Calculated properties

- Y$_2$NiPt (No. 26): r2SCAN reflectivity for light of wavelength 450 nm 51 %, reflectivity for light of wavelength 550 nm 55 %, reflectivity for light of wavelength 633 nm 54 %, reflectivity for light of wavelength 650 nm 54 %
- Mg$_2$Cu$_3$Zn (No. 194): r2SCAN reflectivity for light of wavelength 450 nm 68 %, reflectivity for light of wavelength 550 nm 75 %, reflectivity for light of wavelength 633 nm 77 %, reflectivity for light of wavelength 650 nm 77 %
- CaZn$_3$Ga$_2$ (No. 12): r2SCAN reflectivity for light of wavelength 450 nm 61 %, reflectivity for light of wavelength 550 nm 59 %, reflectivity for light of wavelength 633 nm 59 %, reflectivity for light of wavelength 650 nm 59 %
- CaNi$_2$RhGa$_4$ (No. 166): r2SCAN reflectivity for light of wavelength 450 nm 43 %, reflectivity for light of wavelength 550 nm 51 %, reflectivity for light of wavelength 633 nm 56 %, reflectivity for light of wavelength 650 nm 58 %
- BaMo$_6$Te$_8$ (No. 148): r²SCAN+rVV10 reflectivity for light of wavelength 450 nm 43 %, reflectivity for light of wavelength 550 nm 41 %, reflectivity for light of wavelength 633 nm 40 %, reflectivity for light of wavelength 650 nm 39 %
- MgRhPt$_2$ (No. 65): r2SCAN reflectivity for light of wavelength 450 nm 63 %, reflectivity for light of wavelength 550 nm 69 %, reflectivity for light of wavelength 633 nm 72 %, reflectivity for light of wavelength 650 nm 73 %
- SrPt$_2$Zn$_5$ (No. 71): r2SCAN reflectivity for light of wavelength 450 nm 64 %, reflectivity for light of wavelength 550 nm 70 %, reflectivity for light of wavelength 633 nm 70 %, reflectivity for light of wavelength 650 nm 71 %
- Y$_5$Pd$_4$Ga (No. 123): r2SCAN reflectivity for light of wavelength 450 nm 40 %, reflectivity for light of wavelength 550 nm 49 %, reflectivity for light of wavelength 633 nm 54 %, reflectivity for light of wavelength 650 nm 55 %
- Sc$_4$TiCu$_5$ (No. 123): r2SCAN reflectivity for light of wavelength 450 nm 32 %, reflectivity for light of wavelength 550 nm 39 %, reflectivity for light of wavelength 633 nm 48 %, reflectivity for light of wavelength 650 nm 49 %
- LaRhCuAl5 (Imm2): r2SCAN reflectivity for light of wavelength 450 nm 56 %, reflectivity for light of wavelength 550 nm 59 %, reflectivity for light of wavelength 633 nm 57 %, reflectivity for light of wavelength 650 nm 57 %
- Mg3AgAu12 (P4/mmm): r2SCAN reflectivity for light of wavelength 450 nm 50 %, reflectivity for light of wavelength 550 nm 65 %, reflectivity for light of wavelength 633 nm 81 %, reflectivity for light of wavelength 650 nm 84 %
- ordered ZnIn$_{1.5}$Ga$_{4.5}$ (No. 71): r2SCAN reflectivity for light of wavelength 450 nm 87 %, reflectivity for light of wavelength 550 nm 87 %, reflectivity for light of wavelength 633 nm 87 %, reflectivity for light of wavelength 650 nm 86 %
- Sc$_4$Rh$_3$Pd (No. 166): r2SCAN reflectivity for light of wavelength 450 nm 28 %, reflectivity for light of wavelength 550 nm 45 %, reflectivity for light of wavelength 633 nm 57 %, reflectivity for light of wavelength 650 nm 57 %
- BaSr2CaPt (P4/mmm): r2SCAN reflectivity for light of wavelength 450 nm 28 %, reflectivity for light of wavelength 550 nm 64 %, reflectivity for light of wavelength 633 nm 67 %, reflectivity for light of wavelength 650 nm 66 %
- Sr$_3$CaY$_3$Se$_8$ (No. 166): r²SCAN+rVV10 reflectivity for light of wavelength 450 nm 19 %, reflectivity for light of wavelength 550 nm 16 %, reflectivity for light of wavelength 633 nm 14 %, reflectivity for light of wavelength 650 nm 13 %
- La3Rh2PdSn3 (P-62m): r2SCAN reflectivity for light of wavelength 450 nm 49 %, reflectivity for light of wavelength 550 nm 50 %, reflectivity for light of wavelength 633 nm 54 %, reflectivity for light of wavelength 650 nm 54 %
- Y4MgZn3 (Pmmm): r2SCAN reflectivity for light of wavelength 450 nm 49 %, reflectivity for light of wavelength 550 nm 49 %, reflectivity for light of wavelength 633 nm 52 %, reflectivity for light of wavelength 650 nm 52 %
- SrPdGa3 (Cmcm): r2SCAN reflectivity for light of wavelength 450 nm 49 %, reflectivity for light of wavelength 550 nm 61 %, reflectivity for light of wavelength 633 nm 64 %, reflectivity for light of wavelength 650 nm 63 %
- NiIn$_2$ (No. 70): r2SCAN reflectivity for light of wavelength 450 nm 60 %, reflectivity for light of wavelength 550 nm 54 %, reflectivity for light of wavelength 633 nm 50 %, reflectivity for light of wavelength 650 nm 49 %
- BaZn$_3$Al$_3$ (No. 11): r2SCAN reflectivity for light of wavelength 450 nm 67 %, reflectivity for light of wavelength 550 nm 66 %, reflectivity for light of wavelength 633 nm 65 %, reflectivity for light of wavelength 650 nm 65 %
- SnSb$_3$ (No. 25): r²SCAN+rVV10 reflectivity for light of wavelength 450 nm 81 %, reflectivity for light of wavelength 550 nm 80 %, reflectivity for light of wavelength 633 nm 79 %, reflectivity for light of wavelength 650 nm 79 %
- Rh$_3$ZnC (No. 221): r2SCAN reflectivity for light of wavelength 450 nm 52 %, reflectivity for light of wavelength 550 nm 59 %, reflectivity for light of wavelength 633 nm 65 %, reflectivity for light of wavelength 650 nm 63 %
- ordered Hf$_{0.5}$Zr$_{1.5}$Bi (No. 65): r2SCAN reflectivity for light of wavelength 450 nm 47 %, reflectivity for light of wavelength 550 nm 52 %, reflectivity for light of wavelength 633 nm 55 %, reflectivity for light of wavelength 650 nm 56 %
- Nb$_3$W$_4$Cr (No. 123): r2SCAN reflectivity for light of wavelength 450 nm 55 %, reflectivity for light of wavelength 550 nm 61 %, reflectivity for light of wavelength 633 nm 62 %, reflectivity for light of wavelength 650 nm 62 %
- VRhIrGa (No. 119): r2SCAN reflectivity for light of wavelength 450 nm 62 %, reflectivity for light of wavelength 550 nm 58 %, reflectivity for light of wavelength 633 nm 55 %, reflectivity for light of wavelength 650 nm 55 %
- Nb$_3$VC$_2$As$_2$ (No. 156): r2SCAN reflectivity for light of wavelength 450 nm 45 %, reflectivity for light of wavelength 550 nm 53 %, reflectivity for light of wavelength 633 nm 56 %, reflectivity for light of wavelength 650 nm 56 %
- La$_4$Ag$_3$Au (No. 6): r2SCAN reflectivity for light of wavelength 450 nm 46 %, reflectivity for light of wavelength 550 nm 55 %, reflectivity for light of wavelength 633 nm 63 %, reflectivity for light of wavelength 650 nm 63 %
- Mg$_8$PdAg$_2$ (No. 12): r2SCAN reflectivity for light of wavelength 450 nm 77 %, reflectivity for light of wavelength 550 nm 78 %, reflectivity for light of wavelength 633 nm 76 %, reflectivity for light of wavelength 650 nm 74 %
- Pt$_{12}$In$_3$Ge (No. 123): r2SCAN reflectivity for light of wavelength 450 nm 60 %, reflectivity for light of wavelength 550 nm 68 %, reflectivity for light of wavelength 633 nm 63 %, reflectivity for light of wavelength 650 nm 62 %
- Pd7InBi2Te2 (I4/mmm): r2SCAN reflectivity for light of wavelength 450 nm 57 %, reflectivity for light of wavelength 550 nm 65 %, reflectivity for light of wavelength 633 nm 68 %, reflectivity for light of wavelength 650 nm 69 %
- TlCu$_2$Te$_2$ (No. 139): r2SCAN reflectivity for light of wavelength 450 nm 44 %, reflectivity for light of wavelength 550 nm 35 %, reflectivity for light of wavelength 633 nm 28 %, reflectivity for light of wavelength 650 nm 26 %
- ThRu$_2$GeSi (No. 107): r2SCAN reflectivity for light of wavelength 450 nm 43 %, reflectivity for light of wavelength 550 nm 44 %, reflectivity for light of wavelength 633 nm 45 %, reflectivity for light of wavelength 650 nm 44 %